DFT results

YCuOSe (P4/nmm, #129); DFT (PBEsol); direction-averaged n(0) 2.891
In₆PSb₅ (C222, #21), +6.75% [100]/[010] shear strain; PET-MAD-S 1.6+D3(BJ) (machine-learned potential) (remark: without LO-TO splitting); highest phonon wavenumber at q = 0 (without LO–TO splitting) 294 1/cm
Mg2Co3Ga (R-3m), +2% biaxial strain in the (0001) plane; SevenNet-l3i5 (machine-learned potential); energy difference ΔE with respect to the unstrained lattice 5.802 meV atom⁻¹; average in-plane normal stress (+ tensile, − compressive) 3.240 GPa
Be₂CuAlTe₄ (I4̄2m, #121), 3 GPa; DFT (PBEsol); mean atomic volume 23.3 Å^3/atom
cubic spinel cadmium indate, under biaxial strain of -1.2% in the (111) plane; hybrid DFT (HSE06); calculated band gap Eg 2.57 eV
LaCoH₆ (R3̄m, #166), under biaxial strain of -0.5% in the (0001) plane; DFT (PBEsol); static dielectric constant 27.7
PtGaSi (P4/nmm, #129); DFT (PBEsol); mean atomic volume 16.6 Å^3/atom
LiMgTeI (R3m); DFT-LDA; Debye temperature from elastic constants 153.2 K